Calculated properties

According to r2SCAN, Pd₃Pt₂Sb in Cmmm, no. 65 has an unscreened plasma energy of the conduction electrons of 4.65 eV, a lowest principal unscreened plasma frequency of 4.33 eV, a lowest plasmon energy of 22.11 eV, a plasmonic FOM (−Re ε/Im ε) at 633 nm of 0.37, a percentage of solar radiation absorbed by an opaque slab of 35 % and a T_vis of a 10 nm film of 21 %.

At the r2SCAN level, Ca₂NiZn₂ in C2/m, no. 12 shows an unscreened plasma energy of the conduction electrons of 3.67 eV, a lowest principal unscreened plasma frequency of 2.86 eV, a lowest plasmon energy of 11.22 eV, a plasmonic FOM (−Re ε/Im ε) at 633 nm of 0.60, a percentage of solar radiation absorbed by an opaque slab of 33 % and a T_vis of a 10 nm film of 32 %.